DFT results

AlIn4GaSe6, nanosheet; LAK (remark: doubtful: it includes the strain energy of another functional's geometry); mixing energy relative to isostructural AlGa5Se6 and AlIn5Se6 sheets 0.136 meV per atom